Calculated properties

Compound	Symmetry	Case	Functional	Remark	Result
B₂Te₅	#87	-	PBE	-	shear modulus (Hill average) 19.51 GPa; Young's modulus (Hill average) 44.28 GPa; elastic constant C11 47.02 GPa; elastic constant C12 -10.77 GPa; elastic constant C13 8.72 GPa
SbBN₂	#35	-	rev-vdW-DF2	doubtful	lattice constant b 6.179 Å
ordered MoS₁.₇₅Se₀.₂₅	#156	-	GFN1-xTB (tight binding)	doubtful: it relaxed to a cell whose proportions differ from the given one's by over 8%	calculated smallest direct gap 0.739 eV
ordered As₂S₁.₅Se₁.₅	-	2D slab, isotropic in-plane strain of +2%	PBE+D4	-	calculated smallest direct gap 0.996 eV
HfW₂MoO₈	#10	-	PBEsol	-	mean distance from the Mo site to its 6 nearest neighbours 2.048 Å
ZrSi₄C₅	#82	-	HSE06@PBE	-	calculated band gap 2.6 eV
Si₂CGe	#156	uniaxial strain ∥ [112̄0]: +0.8%	PET-OMat-S (machine-learned potential)	-	volume 15 Å³/atom
PbSiGe₂	#115	uniaxial strain ∥ [110]: -2%	revPBE	-	density of states within about 0.4 eV of the Fermi level 0.119 states/eV per atom